Simulation summary

r2SCAN on HSE06 geometries predicts that an interstitial lithium atom in α-quartz SiO<sub>2</sub> (charge 0, spin 1/2, about C1 symmetry) (remark: this charge is never the stable one; its structure isn't quite that of the measured centre) has a sum of Li atomic spin populations of 0.01 electrons, a sum of O atomic spin populations of 0.45 electrons and a sum of Si atomic spin populations of 0.55 electrons.